According to r2SCAN meta-GGA, Zr2W3Re in P63/mmc has a B_0 of 233 GPa.
At the r²SCAN+rVV10 level, Hf5Pt2Cu3In3Sn2 in R3m shows a ΔE vs. competing phases of 34 meV per atom.
At the HSE06 hybrid DFT level, HgWSe2 in P63/mmc shows a calculated VBM–CBM gap of 0.72 eV.
At the r²SCAN, against HSE06's band edges level, N substituting for O in LiPtRhO4 in Imma, #74 shows a depth of the impurity acceptor level above the top of the valence band of 1.34 eV and a min(E_T − E_V, E_C − E_T) for the deepest defect level of 1.34 eV.
According to r²SCAN+U, MgNi4O5 in P63/mmc, #194 has a maximum atomic magnetic moment μ_max of 1.67 μB, a magnetization of 0.00 T and an energy by which FM order is favored over the best competing order of -76 meV per magnetic atom.
At the r²SCAN+U+rVV10 level, CuGa3O5 in C2/m, #12 shows a ΔE_f of -1.89 eV atom⁻¹.
At the r2SCAN meta-GGA level, Mn3Pd6Pb in P4/mmm, #123 shows a shear modulus of elasticity of 54 GPa and a Young's modulus of 144 GPa.
At the r2SCAN meta-GGA level, Ru15RhSi16 in Fm-3m, #225 shows a ΔE_f of -0.64 eV atom⁻¹.
At the HSE06 hybrid DFT level, BaCaHfO4 in Pnma, #62 shows a calculated VBM–CBM gap of 5.37 eV.
According to r2SCAN meta-GGA, Sc2Fe3Al in P63/mmc, #194 has a B_0 of 103 GPa.
At the r2SCAN meta-GGA level, the Zn22Be3S24(01-1) surface in P1, #1 shows a surface energy γ of 0.49 J/m².
According to r²SCAN+U, CuNiO2 in I41/amd, #141 has a ΔE_f of -0.95 eV atom⁻¹.